At the r2SCAN meta-GGA level, Sc$_2$Zr$_3$C$_4$ [#12] shows a states at the Fermi level of 0.27 per eV per atom.
At the r2SCAN meta-GGA level, Pd$_5$BiTe [#123] shows a states at the Fermi level of 0.64 per eV per atom.
According to r2SCAN+rVV10, Ge$_2$AsS$_2$ [#12] has a states at the Fermi level of 0.18 per eV per atom.
At the r2SCAN meta-GGA level, ScCo6Ga5 [Cmmm] shows a states at the Fermi level of 0.30 per eV per atom.
According to r2SCAN meta-GGA, FeV$_2$Te$_4$ [#12] has a states at the Fermi level of 0.32 per eV per atom.
At the r2SCAN meta-GGA level, Sr$_2$Pd$_5$As$_4$ [#69] shows a states at the Fermi level of 0.40 per eV per atom.
At the r2SCAN meta-GGA level, CaYPd$_5$P$_2$ [#123] shows a states at the Fermi level of 0.19 per eV per atom.
At the r2SCAN meta-GGA level, Tm$_3$Cu$_4$Ge$_4$ [#71] shows a states at the Fermi level of 0.19 per eV per atom.
According to r2SCAN meta-GGA, PtCu$_2$Zn$_4$ [#139] has a states at the Fermi level of 0.25 per eV per atom.
According to r2SCAN+rVV10, Y$_2$SnBi [#63] has a states at the Fermi level of 0.35 per eV per atom.
According to r2SCAN meta-GGA, SrRhAgP [#129] has a states at the Fermi level of 0.35 per eV per atom.
At the r2SCAN meta-GGA level, Ca$_3$Cu$_4$Zn$_2$ [#12] shows a states at the Fermi level of 0.48 per eV per atom.
At the r2SCAN meta-GGA level, Fe$_6$NiRh$_5$ [#71] shows a states at the Fermi level of 0.85 per eV per atom.
According to r2SCAN meta-GGA, Ba$_3$Sr$_5$ [#65] has a states at the Fermi level of 1.09 per eV per atom.
According to r2SCAN meta-GGA, BaAuZn$_2$Ga [#107] has a states at the Fermi level of 0.52 per eV per atom.
At the r2SCAN meta-GGA level, Ru$_6$Ga$_5$Sb [#71] shows a states at the Fermi level of 0.66 per eV per atom.